Crystal; Symmetry; Functional; Result
Zr₆WGa₂; No. 189; DFT (r2SCAN); density of states at the Fermi level with spin-orbit coupling 0.64 per eV per atom
Ba₄B₁₁O₂₀F; No. 36; DFT (r2SCAN); "zz component of the F electric-field-gradient tensor in its principal axis system -0.50 ×10²¹ V/m²; asymmetry parameter η of the F EFG tensor 0.94"
U₂Pd₂In; No. 127; DFT (r2SCAN); "orbital-resolved DOS at E_F for U 6d (eV⁻¹ per U atom) 0.60; orbital-resolved DOS at E_F for U 5f (eV⁻¹ per U atom) 1.32; orbital-resolved DOS at E_F for Pd 4d (eV⁻¹ per Pd atom) 0.16; orbital-resolved DOS at E_F for In 5s (eV⁻¹ per In atom) 0.030; orbital-resolved DOS at E_F for In 5p (eV⁻¹ per In atom) 0.39"
Mg₂Ta₂O₇; No. 2; r2SCAN shifted to the HSE06 gap; "refractive index n (λ → ∞) 1.90; electronic contribution to the dielectric constant 3.61; index of refraction n for 589 nm light 1.94; optical anisotropy Δn in the long-wavelength limit 0.044; birefringence at 589 nm 0.048; V_d 38"
Mn(OH)Br; No. 186; r2SCAN+U+rVV10 shifted to the HSE06 gap; "direct absorption edge (α = 1 μm⁻¹) 4.37 eV; computed offset of the absorption onset above the band gap 0.72 eV; direct absorption edge (α = 10 μm⁻¹) 5.75 eV; direct-transition absorption coefficient α(589 nm) 0.00 per μm; limiting efficiency of a 0.5-micrometre-thick solar cell based on the direct absorption spectrum 0.0 %"
YNi₃Si₂; No. 12; DFT (r2SCAN); "occupation n_4d per Y atom 2.3; occupied Y 4d band center relative to the Fermi level -2.93 eV; occupation n_3d per Ni atom 8.9; occupied Ni 3d band center relative to the Fermi level -2.32 eV; occupation n_3p per Si atom 3.1; occupied Si 3p band center relative to the Fermi level -3.77 eV"
Li4NiRuO6; C2; r2SCAN+U; maximum sphere-projected spin moment 1.50 Bohr magnetons
Na₁₀EuSn₁₂; No. 217; r2SCAN+U; mean local plus induced spin moment per Eu atom 6.98 Bohr magnetons
Ti₃Pd₃Pt₂; No. 47; DFT (r2SCAN); density of states at the Fermi level with spin-orbit coupling 0.54 per eV per atom
Ba3In11; Immm; DFT (r2SCAN); worst-axis ρ_0λ 27.5 ×10⁻¹⁶ Ω m²
LaPd₂Al; No. 194; DFT (r2SCAN); K_0 90 GPa
ZnInON; No. 26; DFT (r2SCAN); "electron effective mass m_n* (density of states) 0.063 m_0; electron effective density of states (Nc) at 300 K 3.9e+17 per cm³; CB1–CB2 separation 2.81 eV; hole effective mass 0.92 m_0; valence-band density-of-states effective mass 3.3 m_0; effective density of states in the valence band at 300 K 1.5e+20 per cm³"
LaNi₆In₆; No. 71; DFT (r2SCAN); "average volume of lanthanum atoms by Bader partitioning 20.6 Å³; average volume of nickel atoms by Bader partitioning 14.4 Å³; average volume of indium atoms by Bader partitioning 18.8 Å³"
Ag₂PbSiF₈; No. 10; DFT (r2SCAN); heat of formation -2.4 eV per atom
PbCuCmSe₃; No. 63; r2SCAN+rVV10; heat of formation -1.1 eV per atom
monoclinic Rb₂Cr₂O₇; No. 14; DFT (r2SCAN); "electron effective mass in a direction tilted 2 degrees from the a axis 21 m_0; electron effective mass along b 45 m_0"